Calculated properties

Q: What does PBE give for Hf on nitride planes Al·Al·Al·Al·Al·Al·Al·Ga·Ga on GaN at −1% strain, In in channel plane 3 (remark: planes in order from the GaN)?
A: The sheet density is 14.8 10¹²/cm², the average Φ_B is 1.80 eV, the smallest buckling of any nitride plane is 0.59 angstrom, the depth of the confined electron gas is 5.95 angstrom and the sub-band splitting is 1.02 eV.

Q: What does PBE give for TiN-gated GaN with an 8-monolayer nitride barrier (layer sequence 7×Al, 1×Ga) and In in channel monolayer 3 at strain ε = −2.4% (remark: planes in order from the GaN)?
A: The sheet density is 18.3 10¹²/cm², the average Φ_B is 1.94 eV, the smallest buckling of any nitride plane is 0.61 angstrom, the depth of the confined electron gas is 5.99 angstrom and the sub-band splitting is 1.16 eV.

Q: What does LDA give for the AlN/GaN heterojunction at −2.4% strain with NbN as the gate, a 7 ML barrier and In in atomic plane 2 of the channel (remark: planes in order from the GaN)?
A: The sheet density is 15.9 10¹²/cm², the average Φ_B is 1.95 eV, the smallest buckling of any nitride plane is 0.59 angstrom, the depth of the confined electron gas is 3.49 angstrom and the sub-band splitting is 1.09 eV.

Q: What does LDA give for NbC on eleven AlN monolayers on GaN at a strain of +0%, with In located in channel plane 4 (remark: planes in order from the GaN)?
A: The sheet density is 21.5 10¹²/cm², the average Φ_B is 2.15 eV, the smallest buckling of any nitride plane is 0.55 angstrom, the depth of the confined electron gas is 7.48 angstrom and the sub-band splitting is 1.01 eV.

Q: What does LDA give for the TiC/(AlN)_13/GaN stack with ε = −2% and In at channel plane 2 (remark: planes in order from the GaN)?
A: The sheet density is 18.1 10¹²/cm², the average Φ_B is 2.44 eV, the smallest buckling of any nitride plane is 0.58 angstrom, the depth of the confined electron gas is 3.48 angstrom and the sub-band splitting is 1.05 eV.

Q: What does LDA give for TaC on ten monolayers of aluminum nitride on GaN strained by +0%, with indium in plane 4 of the channel (remark: planes in order from the GaN)?
A: The sheet density is 17.7 10¹²/cm², the average Φ_B is 2.18 eV, the smallest buckling of any nitride plane is 0.55 angstrom, the depth of the confined electron gas is 7.53 angstrom and the sub-band splitting is 1.01 eV.